Calculated properties

Q: What does GFN1-xTB (tight binding) give for ordered Sn0.25Ge0.75 (space group P-3m1, trigonal) (+4.5% biaxial strain parallel to (0001), zero out-of-plane strain)?
A: The energy relative to the unstrained cell is 40.13 meV/atom and the mean in-plane stress, positive in tension is 4.771 GPa.

Q: What does PBEsol give for Fe5B2P (space group I4/mcm, tetragonal) (+4.5% biaxial strain parallel to (001), zero out-of-plane strain) (remark: doubtful)?
A: The energy relative to the unstrained cell is 51.55 meV/atom.

Q: What does PBE give for BaPbTi2O6 (space group Pmm2, orthorhombic) (-1.5% (100) biaxial strain)?
A: The energy relative to the unstrained cell is 2.362 meV/atom and the mean in-plane stress, positive in tension is -1.874 GPa.

Q: What does MACE-MPA-0 (machine-learned potential) give for LiAuO (space group Fddd) (-2.25% uniaxial strain along [100], other dimensions held)?
A: The energy relative to the unstrained cell is 3.297 meV/atom and the uniaxial stress, positive in tension is -3.638 GPa.

Q: What does MACE-MPA-0 (machine-learned potential) give for LaYAl2O6 (space group I-42m, tetragonal) (-0.8% (001) biaxial strain)?
A: The energy relative to the unstrained cell is 1.425 meV/atom and the mean in-plane stress, positive in tension is -2.682 GPa.

Task: estimate the SevenNet-l3i5 (machine-learned potential) result for wurtzite gallium(III) antimonide (space group P6_3mc, hexagonal) (under uniaxial strain of -1.2% in the [11-20] direction).
Answer: energy relative to the unstrained cell 0.595 meV/atom and uniaxial stress, positive in tension -0.528 GPa

Task: estimate the Stillinger-Weber (force field) result for wurtzite mercury(II) telluride (+1.2% (11-20) biaxial strain).
Answer: energy relative to the unstrained cell 1.867 meV/atom and mean in-plane stress, positive in tension 0.735 GPa

Q: What does PET-OMat-S (machine-learned potential) give for a sheet of NiFePBr (-0.8% uniaxial strain in its plane, at right angles to a shortest lattice vector)?
A: The energy relative to the unstrained cell is 0.203 meV/atom and the uniaxial stress, positive in tension is -0.239 N/m.

Task: estimate the PET-OMat-S (machine-learned potential) result for YScAlN3 (space group Imm2, orthorhombic) (under uniaxial strain of +2.4% in the [001] direction).
Answer: energy relative to the unstrained cell 6.996 meV/atom and uniaxial stress, positive in tension 7.745 GPa

Q: What does r²SCAN give for Sr2PbTi3O9 (space group P4/mmm) (-0.5% biaxial strain in the (001) plane)?
A: The energy relative to the unstrained cell is 0.835 meV/atom and the mean in-plane stress, positive in tension is -1.925 GPa.

Q: What does PBEsol give for LiMn2O3 (space group C2/c, monoclinic) (+3% (100) biaxial strain) (remark: not the ground state; doubtful)?
A: The energy relative to the unstrained cell is 14.34 meV/atom.

Task: estimate the PBE result for NaBaZrBiO6 (space group P4/nmm, tetragonal) (under uniaxial strain of -1% in the [110] direction).
Answer: energy relative to the unstrained cell 1.270 meV/atom and uniaxial stress, positive in tension -2.546 GPa